ferroelectric orthorhombic ZrO₂, P substituting for O (P_O), on the 4a site with 3 Zr + 1 O neighbours at a mean 2.23 Å, with the pure elements as reservoirs / hybrid DFT (HSE06) (remark: an unsure finite-size correction; not checked against measurements) / E_form at the VBM (q = +5) -6.49 eV
B-Ta₂O₅, Mn substituting for Ta (Mn_Ta), in the growth that favours it most, with chemical potentials relative to the elements of -4 eV for Mn and -8.07 eV for Ta / r2SCAN with HSE06 band edges (remark: not checked against measurements) / E_form at the VBM (q = +2) 1.00 eV / E_form at the VBM (q = +1) 1.52 eV / E_form at the VBM (q = 0) 2.35 eV / E_form at the VBM (q = -1) 3.57 eV / E_form at the VBM (q = -2) 6.46 eV / E_form at the VBM (q = -3) 9.88 eV
zinc-blende GeSi in F-43m, Pd on Ge's site, in the growth that favours it most, with chemical potentials relative to the elements of -1.02 eV for Pd and 0 eV for Ge / r2SCAN with HSE06 band edges (remark: the defect may not keep this charge in a larger cell; not checked against measurements) / E_form at the VBM (q = -3) 5.58 eV
C in Fd-3m, Se on C's site, in the growth that favours it most, with chemical potentials relative to the elements of 0 eV for Se and 0.12 eV for C / r2SCAN with HSE06 band edges (remark: not converged with the cell's size; not checked against measurements) / E_form at the VBM (q = +1) 10.89 eV / E_form at the VBM (q = 0) 14.81 eV / E_form at the VBM (q = -1) 19.80 eV
tetragonal perovskite BaTiO₃, C substituting for Ba (C_Ba), in the growth that favours it most, with chemical potentials relative to the elements of 0 eV for C and -4.21 eV for Ba / r2SCAN with HSE06 band edges (remark: the perfect host is probably unstable at 0 K; not checked against measurements) / E_form at the VBM (q = +2) -1.60 eV / E_form at the VBM (q = 0) 4.45 eV / E_form (EF at midgap) 1.70 eV
rhombohedral AlF₃, Zr substituting for Al (Zr_Al), in the growth that favours it most, with chemical potentials relative to the elements of -0.5 eV for Zr and -0.67 eV for Al / r2SCAN with HSE06 band edges (remark: not checked against measurements) / E_form at the VBM (q = +1) -5.66 eV / E_form at the VBM (q = 0) 1.91 eV / E_form at the VBM (q = -1) 11.26 eV / E_form at the VBM (q = -2) 21.89 eV / E_form (EF at midgap) -0.40 eV
zinc-blende AlAs in F-43m, interstitial Ta, in the growth that favours it most, with chemical potentials relative to the elements of -0.38 eV for Ta / r2SCAN with HSE06 band edges (remark: a lower state may be missing; an unsure finite-size correction; not checked against measurements) / E_form at the VBM (q = +4) 2.44 eV / E_form at the VBM (q = +3) 1.95 eV
A-La₂O₃, Zr substituting for La (Zr_La), in the growth that favours it most, with chemical potentials relative to the elements of -0.11 eV for Zr and -0.48 eV for La / r2SCAN with HSE06 band edges (remark: a lower state may be missing; not checked against measurements) / E_form at the VBM (q = +1) -3.20 eV / E_form (EF at midgap) -0.56 eV
monoclinic HfO2 in P21/c, Re on Hf's site, with the pure elements as reservoirs / hybrid DFT (HSE06) (remark: a hybrid suits this metal reservoir poorly; not checked against measurements) / E_form at the VBM (q = -1) 12.40 eV / E_form at the VBM (q = -3) 22.57 eV
ordered Ge₀.₂₅Si₀.₇₅ in P4̄m2, Mg interstitial defect (Mgᵢ), an ordered alloy, in the growth that favours it most, with chemical potentials relative to the elements of -0.53 eV for Mg / r2SCAN with HSE06 band edges + a hydrogenic model with r2SCAN's band mass (remark: a lower state may be missing; not checked against measurements) / E_form at the VBM (q = +1) 2.17 eV / E_form at the VBM (q = 0) 3.07 eV
2H-MoTe₂ in P6₃/mmc, Ge substituting for Te (Ge_Te), in the growth that favours it most, with chemical potentials relative to the elements of 0 eV for Ge and -0.19 eV for Te / r2SCAN+rVV10 with HSE06 band edges (remark: a lower state may be missing; the defect may not keep this charge in a larger cell; not checked against measurements) / E_form at the VBM (q = -2) 3.67 eV
As₂Se₃ in C2/m, N interstitial defect (Nᵢ), in the growth that favours it most, with chemical potentials relative to the elements of -1.03 eV for N / r2SCAN+rVV10 with HSE06 band edges (remark: a lower state may be missing; not checked against measurements) / E_form at the VBM (q = +3) 3.01 eV / E_form at the VBM (q = +2) 3.36 eV / E_form at the VBM (q = 0) 3.27 eV / E_form at the VBM (q = -1) 3.38 eV / E_form at the VBM (q = -3) 5.55 eV / E_form (EF at midgap) 2.85 eV